Formula & Symmetry & System & Theory & Remark & Result \\
\hline
Fe10MnCo & P-1 & - & DFT-HSE06 & - & magnetic moment 2.92 μB per atom \\
EuIrPb & P4/nmm & under 4 GPa pressure & DFT (LDA) & - & calculated VBM–CBM gap 0.00 eV \\
cinnabar-type HgO & - & +2% strain along [11-20], no Poisson relaxation & r2SCAN+D3(BJ) & doubtful & hole eff. mass (directional harmonic avg.) 1.586 m_e \\
Mn$_{2}$Au$_{4}$Ag$_{3}$ & C2/m & - & DFT-PBEsol & - & E$_{f}$ 0.00 eV per atom \\